Simulation summary

At the r2SCAN ΔSCF on HSE06 geometries level, a Hf atom (bonded to 7 O at 2.02 to 2.71 Å; bonded to the added O; 1.6 Å into the amorphous HfO2 from the interface) at interstitial O (charge 0; 1.8 Å into the amorphous HfO2 from the interface) in a stack of a-HfO2 on a-SiO2 (remark: atoms' shifts narrowly missed their lab check; one small model of the interface; includes a wider rearrangement of the stack; atoms move off their sites; the frozen core made Hf's shifts 21% too large in test molecules) shows a Hf 4f chemical shift from the average binding energy in the bulk-like region of the amorphous HfO2 in the absence of the defect of -0.01 eV.